DFT results

[PET-OMat-S (machine-learned potential)] Pt2NiCo3 in C2/m: enthalpy of formation = -0.03 eV/atom
[HSE06] hexagonal RuSc6Te2 in P-62m (remark: doubtful: it includes the strain energy of another functional's geometry): enthalpy of formation = -0.83 eV/atom
[r²SCAN-L] Pb2SeTe in Cm (remark: doubtful: it includes the strain energy of another functional's geometry): enthalpy of formation = -0.53 eV/atom
[HSE06] rhombohedral MgS7Zn6 in R3m: enthalpy of formation = -1.03 eV/atom
[MS-B86bl] tetragonal CoPdSi in P4/nmm: enthalpy of formation = -0.42 eV/atom
[PET-OMat-S (machine-learned potential)] orthorhombic AuCoFeV in Pmmm: enthalpy of formation = -0.01 eV/atom
[PET-MAD-S 1.6+D3(BJ) (machine-learned potential)] tetragonal aluminum telluride in I41md: enthalpy of formation = -0.51 eV/atom [expt.: Al2Te3 (phase not stated): formation enthalpy = -78 kcal/mol (298 K, combustion microbomb calorimetry)]
[PBEsol] orthorhombic BrCl3CsFr3 in Amm2: enthalpy of formation = -1.91 eV/atom
[MS0] tetragonal barium squarate in I41/amd (remark: doubtful: it includes the strain energy of another functional's geometry): enthalpy of formation = -1.24 eV/atom
[PBEsol] orthorhombic CuSbSe in Pmn21: enthalpy of formation = -0.11 eV/atom
[PBEsol] tetragonal CoIn2Ni5 in I4/mmm: enthalpy of formation = 0.00 eV/atom
[HSE06] Bi2Ge2O7 in Fd-3m: enthalpy of formation = -1.43 eV/atom
[MACE-MPA-0 (machine-learned potential)] monoclinic ordered AuGaS1.5Te0.5 in C2: enthalpy of formation = -0.34 eV/atom
[PBEsol] rhombohedral AlIn6P2Sb5 in R3m: enthalpy of formation = -0.08 eV/atom
[PBEsol] Mn5Ga2Al in I4/mmm (remark: not the ground state): enthalpy of formation = -0.09 eV/atom
[r²SCAN+rVV10] trigonal BiIn9Ni5 in P31m: enthalpy of formation = -0.02 eV/atom